Calculated properties

Crystal & Space group & Method & Remark & Result & observed \\
\hline
MnPdNi$_{2}$ & P4/mmm & PET-OMat-S (machine-learned potential) & - & Voigt–Reuss–Hill shear modulus 79.06 GPa; E$_{Hill}$ 203.3 GPa; elastic stiffness coefficient c$_{11}$ 224.9 GPa; elastic stiffness coefficient c$_{12}$ 124.6 GPa; elastic stiffness coefficient c$_{13}$ 128.2 GPa; elastic stiffness coefficient c$_{33}$ 210.8 GPa & - \\
Pb$_{3}$SrO$_{4}$ & Pm$\bar{3}$m & SevenNet-l3i5 (machine-learned potential) & - & Voigt–Reuss–Hill shear modulus 36.03 GPa; E$_{Hill}$ 94.18 GPa; elastic stiffness coefficient c$_{11}$ 140.0 GPa; elastic stiffness coefficient c$_{12}$ 52.06 GPa; elastic stiffness coefficient c$_{44}$ 31.52 GPa; highest Gamma-point phonon wavenumber of the calculated cell 209.2 cm⁻¹ & - \\
TiTa$_{2}$N & P4/nmm & PET-OMAD-S (machine-learned potential) & - & Voigt–Reuss–Hill shear modulus 68.57 GPa; E$_{Hill}$ 184.5 GPa; elastic stiffness coefficient c$_{11}$ 273.0 GPa; elastic stiffness coefficient c$_{12}$ 145.4 GPa; elastic stiffness coefficient c$_{13}$ 161.2 GPa; elastic stiffness coefficient c$_{33}$ 311.4 GPa & - \\
Fe$_{3}$CuNi$_{2}$Ge$_{2}$ & Fmmm & r2SCAN & doubtful & Voigt–Reuss–Hill shear modulus 63.12 GPa; E$_{Hill}$ 167.9 GPa; polycrystalline Poisson's ratio ν (Hill average) 0.330; longitudinal sound velocity v$_{l}$ (polycrystalline) 5.377 km/s; shear sound speed (polycrystalline) 2.710 km/s; elastic-constant Debye temperature T$_{D}$ 396.0 K & - \\
Zn$_{4}$Hf$_{4}$BiSb$_{3}$ & I4mm & PET-OMAD-S (machine-learned potential) & - & Voigt–Reuss–Hill shear modulus 39.62 GPa; E$_{Hill}$ 102.5 GPa; highest Gamma-point phonon wavenumber of the calculated cell 184.8 cm⁻¹; ZnHfBi–ZnHfSb mixing energy (P4/nmm endmembers as reference) 3.500 meV/atom; polycrystalline Poisson's ratio ν (Hill average) 0.293; longitudinal sound velocity v$_{l}$ (polycrystalline) 3.628 km/s & - \\
ZrAuIn & P6$_{3}$/mmc & PET-OMAD-S (machine-learned potential) & - & Voigt–Reuss–Hill shear modulus 28.37 GPa; E$_{Hill}$ 78.76 GPa; elastic stiffness coefficient c$_{11}$ 176.5 GPa; elastic stiffness coefficient c$_{12}$ 132.0 GPa; elastic stiffness coefficient c$_{13}$ 60.87 GPa; elastic stiffness coefficient c$_{33}$ 200.1 GPa & - \\
Sb$_{2}$AsBi$_{9}$ & P1 & rVV10 & - & Voigt–Reuss–Hill shear modulus 15.56 GPa; E$_{Hill}$ 40.41 GPa; polycrystalline Poisson's ratio ν (Hill average) 0.299 & - \\
CaIr$_{2}$SiGe & I4mm & SevenNet-l3i5 (machine-learned potential) & - & Voigt–Reuss–Hill shear modulus 50.05 GPa; E$_{Hill}$ 132.4 GPa; elastic stiffness coefficient c$_{11}$ 221.8 GPa; elastic stiffness coefficient c$_{12}$ 110.1 GPa; elastic stiffness coefficient c$_{13}$ 81.37 GPa; elastic stiffness coefficient c$_{33}$ 157.7 GPa & - \\
Sn$_{8}$CSi & I$\bar{4}$ & HSE06 & - & Voigt–Reuss–Hill shear modulus 35.96 GPa; E$_{Hill}$ 89.06 GPa; elastic stiffness coefficient c$_{11}$ 97.11 GPa; elastic stiffness coefficient c$_{12}$ 31.50 GPa; elastic stiffness coefficient c$_{13}$ 40.30 GPa; elastic stiffness coefficient c$_{33}$ 92.44 GPa & - \\
TiPt$_{2}$Cu & I4/mmm & PET-OMAD-S (machine-learned potential) & - & Voigt–Reuss–Hill shear modulus 91.33 GPa; E$_{Hill}$ 239.5 GPa; elastic stiffness coefficient c$_{11}$ 287.7 GPa; elastic stiffness coefficient c$_{12}$ 182.8 GPa; elastic stiffness coefficient c$_{13}$ 164.1 GPa; elastic stiffness coefficient c$_{33}$ 302.4 GPa & - \\
Ga$_{3}$AlSbAs$_{3}$ & P3m1 & GFN1-xTB (tight binding) & - & Voigt–Reuss–Hill shear modulus 25.98 GPa; E$_{Hill}$ 67.76 GPa; elastic stiffness coefficient c$_{11}$ 95.04 GPa; elastic stiffness coefficient c$_{12}$ 42.48 GPa; elastic stiffness coefficient c$_{13}$ 31.13 GPa; elastic stiffness coefficient c$_{33}$ 119.3 GPa & - \\
CsCuSe & Cmcm & MACE-MPA-0 (machine-learned potential) & doubtful: the cell is unstable against strain in DFT & Voigt–Reuss–Hill shear modulus 4.35 GPa; E$_{Hill}$ 11.75 GPa; polycrystalline Poisson's ratio ν (Hill average) 0.350; longitudinal sound velocity v$_{l}$ (polycrystalline) 2.338 km/s; shear sound speed (polycrystalline) 1.124 km/s; elastic-constant Debye temperature T$_{D}$ 106.4 K & - \\
YNiGa$_{2}$Al$_{4}$ & P4/mmm & MACE-MPA-0 (machine-learned potential) & - & Voigt–Reuss–Hill shear modulus 46.99 GPa; E$_{Hill}$ 119.1 GPa; elastic stiffness coefficient c$_{11}$ 151.5 GPa; elastic stiffness coefficient c$_{12}$ 51.65 GPa; elastic stiffness coefficient c$_{13}$ 58.86 GPa; elastic stiffness coefficient c$_{33}$ 127.6 GPa & - \\
CoPtSi$_{4}$ & P4/mmm & SevenNet-0 (machine-learned potential) & - & Voigt–Reuss–Hill shear modulus 5.79 GPa; E$_{Hill}$ 17.13 GPa; elastic stiffness coefficient c$_{11}$ 173.2 GPa; elastic stiffness coefficient c$_{12}$ 139.6 GPa; elastic stiffness coefficient c$_{13}$ 137.0 GPa; elastic stiffness coefficient c$_{33}$ 155.7 GPa & - \\
CuInTe$_{2}$ & R3m & PET-OMAD-S (machine-learned potential) & - & Voigt–Reuss–Hill shear modulus 17.15 GPa; E$_{Hill}$ 45.81 GPa; elastic stiffness coefficient c$_{11}$ 75.84 GPa; elastic stiffness coefficient c$_{12}$ 37.23 GPa; elastic stiffness coefficient c$_{13}$ 26.67 GPa; elastic stiffness coefficient c$_{33}$ 85.15 GPa & CuInTe2 (chalcopyrite, I-42d): Young's modulus = 64 GPa (ultrasound) \\
Mo$_{3}$Ni & Cmmm & MACE-MPA-0 (machine-learned potential) & - & Voigt–Reuss–Hill shear modulus 87.44 GPa; E$_{Hill}$ 237.1 GPa; polycrystalline Poisson's ratio ν (Hill average) 0.356; longitudinal sound velocity v$_{l}$ (polycrystalline) 6.284 km/s; shear sound speed (polycrystalline) 2.974 km/s; elastic-constant Debye temperature T$_{D}$ 408.1 K & - \\